First-principles data

1. amorphous SiO2 with 4.1 OH per nm², carrying the product of O-H* + MoCp2H2 → O-MoH(C5H5)2* + H2, reaction MoH(C5H5)2* + H2 → MoH2(C5H5)2* + H* (with that H on an atom that held the fragment), 1.45 nm² cell, gas at 10 Pa: transition-state theory on HSE06-D3(BJ)//r2SCAN+rVV10 (remark: not checked against measurements; a by-product's leaving isn't counted; a product has no bond to the surface, and might desorb; an approximate top, which may be no true saddle; one patch of a glass that a learned potential made; other bonds change too; the precursor's own reaction is doubtful; the product can fall back, so it assumes a further step that takes 1 s; the slab has a lower form) log10(net TOF / s⁻¹) at 150 °C, without competing reactions -10.0, log10(net TOF / s⁻¹) at 250 °C, without competing reactions -7.7, log10(net TOF / s⁻¹) at 350 °C, without competing reactions -7.8, log10(net TOF / s⁻¹) at 450 °C, without competing reactions -8.2